At the hybrid DFT (HSE06) level, Ta$_{2}$FeO$_{6}$ (010) (C2/m) (film thickness 3.8 Å) shows a computed band gap E$_{g}$ of 2.41 eV.
At the DFT (PBEsol) level, NbPtCu3Ni (R3m) shows a mean atomic volume of 12.5 Å^3/atom.